Simulation summary

DFT (r2SCAN) gives Cl3HS3Zr2 (space group Cm) a formation energy of -1.6 eV per atom.
DFT (r2SCAN) predicts that scheelite-type O4ScV (space group I41/a) has a formation energy of -3.1 eV per atom.
DFT (r2SCAN) predicts that CaCoH6K (space group F-43m) has a formation energy of -0.4 eV per atom.
r2SCAN+rVV10 predicts that AgBrCsI (space group Cmcm) has a formation energy of -1.1 eV per atom.
r2SCAN+rVV10 gives β1-F6K2Th a formation energy of -3.9 eV per atom.
DFT (r2SCAN) predicts that SrCaAs2 (space group P63/mmc) has a formation energy of -1.3 eV per atom.
r2SCAN+rVV10 predicts that LuBeAlC2 (space group P3m1) has a formation energy of -0.5 eV per atom.
rev-vdW-DF2 predicts that S2Se4W3 (space group P-6m2) has a formation energy of -0.6 eV per atom.
r2SCAN+rVV10 predicts that SiTa4Te4 (space group P4/mcc) has a formation energy of -0.6 eV per atom.
DFT (r2SCAN) predicts that Cd2La5Sr (space group P4/mmm) has a formation energy of -0.2 eV per atom.
DFT (r2SCAN) gives NaO7P2Y (space group P21) a formation energy of -2.9 eV per atom.
r2SCAN+D4 gives HgAs2Br4 (space group P-1) a formation energy of -0.3 eV per atom.